At the r2SCAN level, orthorhombic Al5Ru (#47) shows a crystallographic density Dx of 4.388 g cm⁻³, a mean nearest-neighbour distance of 2.612 Å, an a of 2.996 Å, a cell parameter along the b axis of 3.697 Å, a lattice parameter c of 8.065 Å and a mean distance d_avg of the 12 nearest atoms from the Ru site of 2.731 Å. At the r2SCAN level, orthorhombic Zn2BeTe3 (#44) shows a cell volume per atom of 26.5 Å3/atom. At the r2SCAN level, orthorhombic MoRuCN (#38) shows a cell volume per atom of 10.1 Å3/atom. At the LDA level, Hf2MoPd (Fm-3m) shows a formation enthalpy of -0.46 eV atom⁻¹.